DFT results

Crystal & Space group & Method & N(E_F) [per eV per atom] \\
\hline
La3MnSe6 & Cmc21 & r²SCAN+rVV10 & 0.45 \\